DFT results

With PBEsol+DMFT, we obtain for WNbSi<sub>3</sub>C<sub>5</sub> (P3m1) a largest persistent d-electron local moment in the paramagnet of 0.039 Bohr magnetons, a largest instantaneous d-shell magnetic moment of 1.633 Bohr magnetons and a quasiparticle mass enhancement of 1.026.